Simulation summary

Formula; Space group; Case; Method; Result
Sr2PtZn3Ga4; C222, No. 21; Al_Zn defect (5-fold site), 1 in 9; DFT (r2SCAN); energy of substitution 0.05 eV
RuSn2; I4/mcm, No. 140; Fe_Sn defect, 1 in 16; DFT (PBEsol); "average DOS within approximately ±0.4 eV of the Fermi level 0.690 states/eV per atom; spin polarization near the Fermi level -4.27 %; total magnetic moment per cell 3.197 Bohr magnetons; largest local spin magnetic moment μ_spin 3.034 Bohr magnetons"